Compound; Symmetry; Functional; Result
Zr5TaRh6; C2/m; r2SCAN meta-GGA; "electric field gradient Vzz at Ta 6.79 ×10²¹ V/m²; tantalum electric field gradient (EFG) asymmetry parameter 0.14; magnitude of e²qQ/h at the Ta site 520 MHz; frequency of the uppermost Ta NQR line 111 MHz"
Na3GdB2O6; P2_1/c; r2SCAN meta-GGA; "electric field gradient Vzz at Gd -6.57 ×10²¹ V/m²; gadolinium electric field gradient (EFG) asymmetry parameter 0.47; magnitude of e²qQ/h at the Gd site 202 MHz; frequency of the uppermost Gd NQR line 105 MHz"
K2PbPuCl8; P2/m; r2SCAN+U; "electric field gradient Vzz at K 1.38 ×10²¹ V/m²; potassium electric field gradient (EFG) asymmetry parameter 0.45; magnitude of e²qQ/h at the K site 2.02 MHz; frequency of the uppermost K NQR line 1.04 MHz; electric field gradient Vzz at Pb -40.2 ×10²¹ V/m²; lead electric field gradient (EFG) asymmetry parameter 0.33"
Mg3Ag2Zn; P4/mmm; r2SCAN meta-GGA; "electric field gradient Vzz at Ag -0.03 ×10²¹ V/m²; electric field gradient Vzz at Zn -0.65 ×10²¹ V/m²; zinc electric field gradient (EFG) asymmetry parameter 0.00; magnitude of e²qQ/h at the Zn site 1.93 MHz; frequency of the uppermost Zn NQR line 0.578 MHz"
cesium rubidium silver phosphide Cs2RbAg3P2; R-3m; r2SCAN+rVV10; "electric field gradient Vzz at Cs 2.72 ×10²¹ V/m²; cesium electric field gradient (EFG) asymmetry parameter 0.00; magnitude of e²qQ/h at the Cs site 0.225 MHz; frequency of the uppermost Cs NQR line 0.048 MHz; electric field gradient Vzz at Rb -3.16 ×10²¹ V/m²; rubidium electric field gradient (EFG) asymmetry parameter 0.00"
intermetallic Ca2ZrPt4Ga3; P-4m2; r2SCAN meta-GGA; "electric field gradient Vzz at Ca 1.14 ×10²¹ V/m²; calcium electric field gradient (EFG) asymmetry parameter 0.23; magnitude of e²qQ/h at the Ca site 1.12 MHz; frequency of the uppermost Ca NQR line 0.239 MHz; electric field gradient Vzz at Zr 4.31 ×10²¹ V/m²; zirconium electric field gradient (EFG) asymmetry parameter 0.00"
intermetallic PtSnBi3; C2/m; r2SCAN+rVV10; "electric field gradient Vzz at Sn 24.9 ×10²¹ V/m²; tin electric field gradient (EFG) asymmetry parameter 0.06"
Ti5Ru6In; Immm; r2SCAN meta-GGA; "electric field gradient Vzz at In -1.35 ×10²¹ V/m²; indium electric field gradient (EFG) asymmetry parameter 0.21; magnitude of e²qQ/h at the In site 25.2 MHz; frequency of the uppermost In NQR line 4.18 MHz"